| Crystal | Symmetry | System | Theory | Reflectance at 589 nm [%] | Refractive index at 589 nm | Extinction coefficient at 589 nm | Refractive index at 193 nm | Extinction coefficient at 193 nm |
|---|---|---|---|---|---|---|---|---|
| AgCu₂S₂O₁₀ | #12 | -3% uniaxial strain along [010], other dimensions held | PBEsol | 11.90 | 1.033 | 0.747 | 2.061 | 0.214 |
| ZrPdGe2 | P4/nmm | - | r2SCAN | 61.11 | 2.987 | 3.851 | 1.496 | 2.087 |
| Mn₂FePtNi₂ | #99 | - | r2SCAN | 53.46 | 2.804 | 3.103 | 1.151 | 1.769 |
| GaAlNBi | #31 | - | r2SCAN+D3(BJ) | 48.65 | 2.087 | 2.594 | 1.305 | 1.861 |